V_O–F complex near the a-Al₂O₃/a-InGaZnO₄ interface, d_int = 0.7 Å (in a-InGaZnO₄, from interface #2) | HSE06 hybrid DFT (remark: one site in one model; not checked against measurements) | detachment energy of fluorine as a free atom, with the charge state staying at +1: 7.36 eV